First-principles data

excess Co atom in non-crystalline MgAl2O4, net charge +1, mean of the cells | DD-PBE0 on r2SCAN geometries (remark: not checked against measurements; a learned potential made the glass) | ΔE‡ for 10 Å migration from the lowest-energy site 1.68 eV
interstitial-type O defect near the boundary of non-crystalline HfO2 on non-crystalline InGa3Zn2O8, in a-InGa3Zn2O8, 0.3 Å from interface 1, nearest neighbours 1 O + 2 Zn (q = +1) and 2 Hf + 2 Zn (q = -2) | HSE06 (remark: one site in one model; the glass itself may hold the carrier; includes a wider rearrangement of the stack; this method missed its lab check; includes rebonding) | mass-weighted distortion ΔQ (0/-2) 39.9 amu^½ Å
gas-phase dissociation SiF(OMe)3 → SiF(OMe)2 + OCH3 | CCSD(T)//ωB97X-D3(BJ) (remark: not checked against measurements) | bond dissociation energy at 0 K 5.43 eV
initially bare cubic TaN(100), after adsorbing 20.8 O per nm², reaction 1/2 O2(g) → O(surface), 0.77 nm² cell | RPBE//r2SCAN+rVV10 (remark: not checked against measurements; a rebuilt layer, which a real surface needn't reach; r2SCAN+rVV10's magnetism here may be an artefact; the slab may be too thin; the starting surface has a lower form) | integral reaction energy at this coverage, averaged from zero coverage -3.88 eV | mean reaction energy between 15.6 nm⁻² and this coverage -4.54 eV
pristine GaN(10-10), ordered monolayer of the phosphonic acid C12H24F3O3P (R-PO(OH)2 → RPO3H* + H*, R = 12,12,12-trifluorododecyl, H* on a surface anion) | rev-vdW-DF2 (remark: this kind of calculation missed its lab check; at one density or more, protons moved, so the layer isn't quite the equation's product) | grafting density giving the lowest per-molecule energy (of 2.43, 3.04 and 4.06) 3.04 molecules/nm²
α-cristobalite SiO2(101) slab bearing 4.9 single silanols (≡Si-OH) per square nanometer of surface, band of the rock of CH3 bonded to Si (mixed with the antisymmetric Si-C stretch of CH3 bonded to Si; the 3rd highest in wavenumber of 3 such; one mode per cell) at the reacting site before the step O-SiMe3* + BCl3 → O-BCl2* + SiMe3Cl (earlier: SiMe3(NMe2) binds at O-H and loses NMe2 as HNMe2), simulation cell of 1.6 nm² | PBEsol (remark: such values missed their lab check in r2SCAN+rVV10) | vibrational frequency in the harmonic approximation 670 cm^-1
amorphous mixed oxide of indium, gallium and zinc in the atomic proportions 4:1:1, O atom (of those within 4 Å) whose 1s level changes most at an O vacancy (charge 0) | r2SCAN with half a core hole (remark: such values missed their lab check; a learned potential made the glass; some sites may ionize in a larger cell; some sites aren't minima in HSE06; some sites include a lasting rearrangement of the glass) | site-averaged O K-edge onset shift ΔE_onset (25 sites, relative to the same atom in the defect-free cell) -0.43 eV | lowest value over 25 sites of the oxygen K-edge X-ray absorption onset shift, referenced to the same atom without the defect -1.22 eV | edge-onset shift ΔE in the O K-edge absorption spectrum versus the same atom in the defect-free host, highest of 25 sites 0.43 eV | SD (1σ) of the shift in O K-edge XANES onset energy over 25 sites 0.38 eV | O K-edge XANES onset energy shift with respect to the same atom in the defect-free host, averaged over the 4 sites where the absorber is bonded to 2 In and 1 Ga -0.33 eV | O K-edge XANES onset energy shift with respect to the same atom in the defect-free host, averaged over the 3 sites where the absorber is bonded to 2 In and 1 Zn -0.63 eV
single Co adatom on Ta(110) with Ru in a quarter of its top layer | transition-state theory on PBEsol with r2SCAN+rVV10's prefactor (remark: not checked against measurements; may be too low, as the atom has already sunk at this saddle; the added element's arrangement is assumed; the prefactor is assumed, and may be tenfold off) | site-exchange rate per path with a top-layer atom, 25 °C 1100 s⁻¹ | site-exchange rate per path with a top-layer atom, 100 °C 88000 s⁻¹ | site-exchange rate per path with a top-layer atom, 250 °C 1.3e+07 s⁻¹ | site-exchange rate per path with a top-layer atom, 400 °C 2.2e+08 s⁻¹